Calculated properties

reaction Si2H6* → 2 SiH3* on Si-terminated tetragonal MoSi2(112) precovered with 12.1 O per nm², 1.24 nm² cell by r²SCAN+rVV10//rev-vdW-DF2 (remark: not checked against measurements; the surface itself rearranges; the layer has a lower arrangement that the search missed; may include a further rebuilding of the surface) -> ΔE of reaction with adsorbates at infinite separation -0.25 eV
α-Al₂O₃, As_Al center, charge -2, As relaxed off the site, no free-carrier scattering, 1e20 defects/cm³ by r²SCAN + T-matrix and Boltzmann transport (remark: this method missed its lab check on dopants that give free carriers; the defect's scattering is probably a little low) -> average phonon-defect scattering rate at 2 THz 2.6 ns⁻¹, average phonon-defect scattering rate at 3 THz 17 ns⁻¹, average phonon-defect scattering rate at 4 THz 190 ns⁻¹, average phonon-defect scattering rate at 6 THz 350 ns⁻¹, average phonon-defect scattering rate at 8 THz 230 ns⁻¹, average phonon-defect scattering rate at 12 THz 260 ns⁻¹
underdense amorphous InGaZnO₄ of density 4.75 g/cm³, O atom (bonded to 3 In; 3.97 Å from the defect) at an O vacancy holding two H (charge 0; as two H on metals; the missing O was bonded to 2 In, 1 Ga and 1 Zn; nearest metals Zn at 2.0 Å, Ga at 2.4 Å, In at 2.5 Å, In at 2.5 Å and Ga at 3.3 Å) by DFT-r2SCAN (remark: such values missed their lab check; a learned potential made the glass) -> electric quadrupole coupling constant C_Q of the O-17 nucleus 2.88 MHz, asymmetry ηQ of the quadrupole coupling tensor 0.85
3-cation-layer rutile (P42/mnm) SnO₂(001) slab in vacuum, bare by one-shot HSE06 on r²SCAN+rVV10 orbitals and geometries (remark: not checked against measurements; a one-shot gap may be too wide; the k-mesh can miss a band edge) -> depth of the bulk conduction band minimum below the mean vacuum level of the two faces 4.91 eV
amorphous oxide with a metal composition of In:Ga:Zn = 3:1:2, O atom (bonded to 2 In, 1 Ga and 1 Zn; 2.92 Å from the defect) at interstitial H (charge -1; as a hydroxyl; nearest metals In at 2.7 Å, In at 2.8 Å, In at 2.8 Å, Ga at 2.9 Å and Zn at 3.3 Å) by LAK on r²SCAN geometries (remark: such values missed their lab check; a learned potential made the glass; it may ionize in a larger cell; metals trap two of the electrons, and in HSE06 such forms are almost never as stable as charge +1) -> electric quadrupole coupling constant C_Q of the O-17 nucleus -2.32 MHz
MgCu2 in Fd-3m, r2SCAN structure by r²SCAN + Boltzmann transport with a constant mean free path (remark: this method missed its lab check) -> weak-field ordinary Hall coefficient at 295 K -1.92 ×10⁻¹⁰ m³/C
amorphous indium-zinc oxide (1:3 In:Zn), Zn atom (neighbours O at 1.94, 1.98, 2.02 and 2.06 Å; nearest metal Zn at 2.64 Å; 3.96 Å from the defect) at an O vacancy holding two H (charge +1; as two H on metals; the missing O was bonded to 1 In and 3 Zn; nearest metals In at 1.9 Å, Zn at 2.1 Å, Zn at 2.2 Å, Zn at 2.4 Å and In at 3.3 Å) by HSE06 on r²SCAN geometries (remark: a learned potential made the glass; the structure isn't a minimum in HSE06; this form is never the stable one in HSE06) -> s-projected atomic spin population (PAW sphere) -0.003 electrons, p-electron spin moment of the atom within its PAW sphere 0.000 electrons, on-site d spin population (PAW sphere) 0.008 electrons
transition state for protolytic elimination of HF from TaF₅ + (CH₃)₂NNH₂ to form Ta(CH₃N(CH₃)NH)F₄ in the gas phase, singlet path by ωB97X-D3(BJ) -> breaking tantalum–fluorine bond distance 2.23 Å, Mayer bond order of the breaking Ta–F bond 0.41, breaking hydrogen–nitrogen bond distance 1.33 Å, Mayer bond order of the breaking H–N bond 0.35, Ta···N separation in the nascent bond 2.15 Å, Mayer bond order of the developing tantalum–nitrogen bond 1.14
Al(CH₂CHCH₂)(C₂H₅)* dissociation into Al(CH₂CHCH₂)* and C₂H₅* on the Al/Co-terminated CoAl(110) surface by rev-vdW-DF2 -> Al-C bond length in the transition state (breaking bond) 2.52 Å, abs(ν_imag) at the TS, rigid slab 76 cm-1, q_ads(TS), net Bader charge 0.42 e, ZPE(TS) − ZPE(reactant state) -0.08 eV
pristine Mo(110), reaction Mo(NtBu)2(NMe2)2 → Mo(NtBu)(NMe2)2* + NtBu* (Mo(NtBu)2(NMe2)2 = bis(tert-butylimido)bis(dimethylamido)molybdenum) at a full inhibitor layer of 3-hexyne (bound by hexyne → C6H9* + ½ H2; 3.3 per nm²), less one molecule per cell,, 1.54 nm² cell, gas at 10 Pa by transition-state theory on r²SCAN+rVV10 (remark: not checked against measurements; a higher saddle may lie on the way; from a constrained structure, not a true saddle; the inhibitors move aside, over an unknown barrier; with estimated vibrations) -> log10 of the frequency factor for reaction of the adsorbed molecule in s⁻¹ at 250 °C 9.5, log10 k_fwd (k_fwd in s⁻¹, adsorbed reactant) at 250 °C -17.5
intermetallic NaSn₅ in P4̄2₁m, No. 113, r2SCAN structure by HSE06 + Boltzmann transport with a constant mean free path (remark: the same calculation in r2SCAN missed its lab check; so anisotropic that a polycrystal's value can lie far from the mean) -> initial slope dρ_H/dB of the ordinary Hall resistivity for B ∥ a at 295 K (negative if electron-like) -32.9 ×10⁻¹⁰ m³/C, 295 K low-field ordinary Hall coefficient (B along c, electrons negative, holes positive) -0.903 ×10⁻¹⁰ m³/C, directionally averaged low-field Hall coefficient R0 at T = 295 K -22.2 ×10⁻¹⁰ m³/C
Cu₂O(100) with a bridging OH density of 5.6 nm⁻², as a model of the native oxide on Cu, reaction O-H* + MoCl5 → O-MoCl4* + HCl at a full inhibitor layer of aniline (bound by aniline + OH* → C6H6N* + H2O; 4.2 per nm²), less one molecule per cell,, 1.43 nm² cell, gas at 10 Pa by transition-state theory on rev-vdW-DF2//r²SCAN+rVV10 (remark: not checked against measurements; an unconfirmed saddle; the adsorbed precursor is ionized, so this holds only at about one per cell; with estimated vibrations) -> kB T² d ln k/dT for the reaction from the adsorbed state at 400 °C 1.09 eV, log10 k_fwd (k_fwd in s⁻¹, adsorbed reactant) at 400 °C 3.5